Relaxed structures from a DFT study of one impact of a neutral 5 eV O atom on a rearranged form of bare β-Si3N4(0001); incident along the normal, on a line that passes 1.78 Å from N 0.8 Å below the top and 0.46 Å from Si 1.9 Å below the top

They can include metastable forms, forms that only their symmetry keeps from distorting, and reference structures, such as a clean host or a free molecule. Many lattices were held, and may come from another functional. Learned potentials proposed many of the starting structures, and made any amorphous part.

A slab after an impact (18 H, 60 N, 1 O and 45 Si atoms), relaxed in r2SCAN with the first 60 atoms held:
124
Lattice="-6.5791 11.3953 0 -13.1581 0 0 0 0 21.5" pbc="T T F"
H -2.251 0.976 2
H -6.299 1.361 2
H -11.187 1.461 2
H -8.83 4.775 2
H -12.878 5.159 2
H -4.608 5.26 2
H -15.409 8.573 2
H -6.299 8.957 2
H -11.187 9.058 2
H -8.612 1.866 2.36
H -13.816 2.727 2.36
H -3.89 3.005 2.359
H -15.191 5.664 2.36
H -7.236 6.525 2.36
H -10.469 6.803 2.359
H -8.612 9.463 2.36
H -13.816 10.323 2.36
H -17.048 10.602 2.359
N -4.386 0 3.197
Si -2.672 0.212 3.197
Si -5.427 1.379 3.197
Si -11.638 2.207 3.197
N -13.362 2.392 3.197
N -8.549 2.426 3.197
N -4.406 2.779 3.197
N -10.965 3.798 3.197
Si -9.251 4.011 3.197
Si -12.006 5.177 3.197
Si -5.059 6.006 3.197
N -15.128 6.225 3.197
N -6.782 6.191 3.197
N -10.985 6.577 3.197
N -4.386 7.597 3.197
Si -15.83 7.809 3.197
Si -5.427 8.975 3.197
Si -11.638 9.804 3.197
N -13.362 9.989 3.197
N -8.549 10.023 3.197
N -17.564 10.375 3.197
N -8.772 0 4.649
N -2.173 1.02 4.649
N -11.188 1.372 4.649
N -6.376 1.406 4.649
Si -8.099 1.591 4.649
Si -14.31 2.42 4.649
Si -3.908 3.586 4.649
N -2.193 3.799 4.649
N -8.752 4.818 4.649
N -12.955 5.205 4.649
N -4.609 5.171 4.649
Si -14.678 5.389 4.649
Si -7.731 6.218 4.649
Si -10.487 7.384 4.649
N -8.772 7.597 4.649
N -15.331 8.617 4.649
N -11.188 8.969 4.649
N -6.376 9.003 4.649
Si -8.099 9.188 4.649
Si -14.31 10.017 4.649
Si -17.066 11.183 4.649
Si -2.678 0.21 6.072
Si -5.364 1.358 6.099
Si -11.721 2.169 6.115
N -13.401 2.486 6.099
N -4.369 2.798 6.106
N -10.931 3.698 6.075
Si -9.249 3.98 6.061
Si -11.915 5.111 6.064
Si -5.126 5.985 6.109
N -6.828 6.247 6.115
N -14.999 6.252 6.138
N -10.938 6.562 6.11
N -4.36 7.516 6.059
Si -15.831 7.789 6.053
Si -5.361 8.912 6.067
Si -11.719 9.794 6.115
N -13.416 10.093 6.114
N -17.559 10.363 6.099
N -10.952 11.332 6.107
N -8.454 2.426 6.159
N -8.45 10.032 6.15
N -2.388 1.307 7.314
N -15.569 8.854 7.32
N -8.962 5.007 7.363
N -11.574 1.203 7.524
Si -3.763 3.711 7.525
N -4.832 5.089 7.535
N -11.547 8.819 7.509
N -6.207 1.301 7.638
Si -7.929 1.644 7.645
Si -14.342 2.507 7.57
N -12.706 4.959 7.621
Si -14.372 5.537 7.627
Si -7.791 6.248 7.565
Si -10.468 7.483 7.584
N -6.175 8.721 7.627
Si -14.4 10.084 7.553
Si -17.092 11.254 7.575
N -15.225 4.014 7.735
Si -7.856 9.305 7.655
N -8.792 0.132 7.753
N -8.732 7.745 7.803
Si -12.801 0.389 8.625
Si -12.75 8.023 8.612
N -14.215 6.855 8.735
N -7.715 10.652 8.743
Si -5.833 4.334 8.799
Si -18.087 8.985 8.849
Si -2.274 0.615 8.904
Si -11.513 5.246 8.866
Si -15.348 8.174 8.897
Si -5.04 1.596 8.969
N -8.073 2.726 9.025
N -4.49 3.211 9.001
Si -8.814 4.317 8.952
N -7.208 5.349 9
N -11.412 6.928 8.997
N -13.844 9.307 9.038
N -18.029 10.674 8.982
N -13.848 1.702 9.064
N -3.861 0.554 9.471
O -6.707 2.911 9.548
N -16.915 8.069 9.51
N -10.37 4.335 9.564
